a free-standing (001) film of 6 cation layers cut from polar orthorhombic (Pca21) ZrO2, polar axis c, 1×2 cell, with 2 × (OH⁻ added on the positive face and H⁺ added on the negative face), doped with 1 Mg for Zr and 1 O vacancy per 53 Å² cell, dopants in the outermost cation layer at the polarization's negative face
functional: r2SCAN+rVV10
remark: not checked against measurements
Mg solution energy with rocksalt MgO as source and monoclinic ZrO₂ as sink: -0.042 eV per Mg

isolated slab of 6 cation layers cut parallel to the (100) plane of β-Ga₂O₃ (space group C2/m), indexed on a 12.2 × 3.0 × 5.8 Å cell, 2×1 cell, bare, doped with 1 Mg for Ga and 1 interstitial H per 35 Å² cell, dopants in the second cation layer
functional: one-shot HSE06 on r2SCAN+rVV10 orbitals and geometries
remark: not checked against measurements
solution energy (taking up rock-salt MgO and H2O and giving off β-Ga2O3): -0.047 eV per Mg